First-principles data

crystal; case; theory; remark; C_Q (e²qQ/h) of ¹⁷O [MHz]
In-Zn-O in the amorphous phase (In:Zn at. ratio 5:1); O atom (bonded to 3 In and 1 Zn at 2.10 to 2.21 Å), defect-free, quenched sample 2; r2SCAN with semicore states; "such values missed their lab check; a learned potential made the glass"; -1.11